{"compound": "Na4AgAuAs2", "space_group": "C2/m", "method": "r2SCAN", "mean Bader basin volume (Na) [Å³]": 10.3, "mean Bader basin volume (Ag) [Å³]": 27.9, "mean Bader basin volume (Au) [Å³]": 32.5, "mean Bader basin volume (As) [Å³]": 39.5}
{"compound": "Sc2NiAu3", "space_group": "P4mm", "method": "r2SCAN", "mean Bader basin volume (Sc) [Å³]": 10.2, "mean Bader basin volume (Ni) [Å³]": 15.9, "mean Bader basin volume (Au) [Å³]": 22.4}
{"compound": "rock salt EuSe", "method": "r²SCAN+rVV10", "mean Bader basin volume (Eu) [Å³]": 20.5, "mean Bader basin volume (Se) [Å³]": 35.6}
{"compound": "La2YCoIn", "space_group": "P4/mmm", "method": "r2SCAN", "mean Bader basin volume (La) [Å³]": 26.3, "mean Bader basin volume (Y) [Å³]": 20.1, "mean Bader basin volume (Co) [Å³]": 21.6, "mean Bader basin volume (In) [Å³]": 49.4}
{"compound": "Sm4Mg3Co2", "space_group": "P2/m", "method": "r2SCAN", "mean Bader basin volume (Sm) [Å³]": 25.1, "mean Bader basin volume (Mg) [Å³]": 24.3, "mean Bader basin volume (Co) [Å³]": 26.4}
{"compound": "InGaN2", "space_group": "Pmc21", "method": "r2SCAN", "mean Bader basin volume (In) [Å³]": 14.8, "mean Bader basin volume (Ga) [Å³]": 9.7, "mean Bader basin volume (N) [Å³]": 14.4}
{"compound": "CeGdO2Te", "space_group": "I4mm", "method": "r2SCAN", "mean Bader basin volume (Ce) [Å³]": 19.2, "mean Bader basin volume (Gd) [Å³]": 16.4, "mean Bader basin volume (O) [Å³]": 13.2, "mean Bader basin volume (Te) [Å³]": 41.4}
{"compound": "Hf4TiZn", "space_group": "P4/mmm", "method": "r2SCAN", "mean Bader basin volume (Hf) [Å³]": 21.1, "mean Bader basin volume (Ti) [Å³]": 17.6, "mean Bader basin volume (Zn) [Å³]": 20.1}
{"compound": "CeScS3", "space_group": "Pnma", "method": "r2SCAN", "mean Bader basin volume (Ce) [Å³]": 20.0, "mean Bader basin volume (Sc) [Å³]": 9.9, "mean Bader basin volume (S) [Å³]": 27.5}
{"compound": "Sc3Hf2NbN6", "space_group": "C2/m", "method": "r2SCAN", "mean Bader basin volume (Sc) [Å³]": 8.7, "mean Bader basin volume (Hf) [Å³]": 10.6, "mean Bader basin volume (Nb) [Å³]": 11.9, "mean Bader basin volume (N) [Å³]": 12.7}
{"compound": "CdGeO3 perovskite", "space_group": "Pnma", "method": "r2SCAN", "mean Bader basin volume (Cd) [Å³]": 12.7, "mean Bader basin volume (Ge) [Å³]": 6.1, "mean Bader basin volume (O) [Å³]": 10.8}
{"compound": "AgNiF5", "space_group": "C2/c", "method": "r²SCAN+U", "mean Bader basin volume (Ag) [Å³]": 14.7, "mean Bader basin volume (Ni) [Å³]": 8.3, "mean Bader basin volume (F) [Å³]": 13.8}
{"compound": "Ti6Fe5Ir", "space_group": "Immm", "method": "r2SCAN", "mean Bader basin volume (Ti) [Å³]": 9.7, "mean Bader basin volume (Fe) [Å³]": 16.1, "mean Bader basin volume (Ir) [Å³]": 22.8}
{"compound": "Ti5Ta2Rh", "space_group": "Fmm2", "method": "r2SCAN", "mean Bader basin volume (Ti) [Å³]": 12.1, "mean Bader basin volume (Ta) [Å³]": 23.7, "mean Bader basin volume (Rh) [Å³]": 24.7}
{"compound": "K2BaNpTe4", "space_group": "P2/m", "method": "r²SCAN+rVV10", "mean Bader basin volume (K) [Å³]": 23.3, "mean Bader basin volume (Ba) [Å³]": 28.7, "mean Bader basin volume (Np) [Å³]": 23.3, "mean Bader basin volume (Te) [Å³]": 53.9}
{"compound": "Cs6Br5", "space_group": "C2/m", "method": "r²SCAN+rVV10", "mean Bader basin volume (Cs) [Å³]": 46.0, "mean Bader basin volume (Br) [Å³]": 49.6}